Computed values

MnAuO3 (space group P2_1/m); r²SCAN (remark: not the ground state); shortest interatomic distance: 1.914 Å
La2Pt6Zn (space group P-3m1); r2SCAN+rVV10 (remark: doubtful: it includes the strain energy of another functional's geometry); E_f: -0.96 eV atom⁻¹
Pt4Pd4Bi (space group I4/mmm); DFT-LDA; density of states within about 0.4 eV of the Fermi energy: 1.042 states/eV per atom
Sn5Ge3Si4 (space group P1), Vac_Si× defect (next to 1 Si and 3 Sn), 24 atoms/cell; r²SCAN; calculated energy separation between the highest filled and lowest empty states: 0.000 eV
Zr2AgS4 (space group I4_1/amd), Vac_Zr× defect, 28 atoms/cell; r²SCAN; average nearest-neighbor outward relaxation at the defect site: 0.085 Å; largest atomic shift in the host crystal: 0.188 Å
Si2SSe3 (space group Cm), Cl substituting for Se (site 3 of 3), 1 in 18; r2SCAN+rVV10; net spin magnetization integrated over the cell: 1 Bohr magnetons; largest local spin magnetic moment μ_spin: 0.147 Bohr magnetons
La4PtAu3Ge8 (space group Cm); GGA-PBEsol; mixing energy relative to LaPtGe2 and LaAuGe2 in the Cmcm structure: -3.757 meV atom⁻¹
Sr8Si3GeO16 (space group P1); HSE; mean separation ⟨d⟩ between germanium and its 4 closest neighbors: 1.747 Å
GeS2 (space group P42/nmc), Ru substituting for Ge, 1 in 8; r2SCAN+D3(BJ); energy of substitution: 1.56 eV
AgHS (110) (space group Ama2), 8.6 Å thick film; HSE; calculated electronic band gap: 2.78 eV
Sr3Pt4Zn4 (space group Immm), Zn_Pt× defect (3-fold site), 33-atom supercell, referenced to the pure elements; GAM (remark: doubtful: it includes the strain energy of another functional's geometry); E_form: 1.18 eV
Zn2SeTe (space group I-42d), (110) surface, 14.5 Å film; GGA-PBEsol; IP: 5.38 eV
Y2PdGe (space group Amm2); r²SCAN; cell parameter a: 4.290 Å; b: 3.924 Å; length of lattice vector c: 10.86 Å; density ρ: 6.481 g/cc; nearest-neighbor distance averaged over all atoms: 2.874 Å; shortest interatomic distance: 2.775 Å
LiAs (100) (space group P2_1/c), 10.2 Å thick film; GGA-PBEsol; IP: 3.68 eV
LaGa3Al (space group I4mm), La_Al× defect, 25 atoms/cell; GGA-PBEsol; density of states within about 0.4 eV of the Fermi energy: 0.473 states/eV per atom
ZrFeCo4 (space group F-43m), Fe_Co× defect, 24 atoms/cell; HSE12s; density of states within about 0.4 eV of the Fermi energy: 0.300 states/eV per atom; degree of spin polarisation around EF: -0.10 %; net spin magnetization integrated over the cell: 41.61 Bohr magnetons; largest local spin magnetic moment μ_spin: 3.426 Bohr magnetons
Sr2AuBi (space group P4/mmm), Au_i× defect, 32-atom supercell, referenced to the pure elements; GAM (remark: doubtful: it includes the strain energy of another functional's geometry); E_form: 0.63 eV
Ga6N3P2As (space group C222), S_P defect, 1 in every 4 substituted; AM05 (remark: doubtful: it includes the strain energy of another functional's geometry); energy of substitution: 0.25 eV
MnCu2In (space group Fm-3m), Ti_Mn defect, 1 in every 8 substituted; r2SCAN+rVV10 (remark: doubtful); net spin magnetization integrated over the cell: 28.95 Bohr magnetons
Y2Pt2In (space group P4/mbm); GGA-PBEsol; volume per atom: 21.4 Å³/atom
La2Sb (space group I4/mmm); WC; density of states within about 0.2 eV of the Fermi energy: 1.376 states/eV per atom
ZrIrGa2 (space group Cmcm); DFT-LDA; density of states within about 0.4 eV of the Fermi energy: 0.480 states/eV per atom
LaAuIn5 (space group P4/mmm), La_In× defect (12-fold site), 28-atom supercell, referenced to the pure elements; PET-OMat-S (machine-learned potential); E_form: 0.47 eV
Al2O3 (10-10) (space group P6_3/mmc), 10.5 Å thick film; sX-LDA; IP: 7.43 eV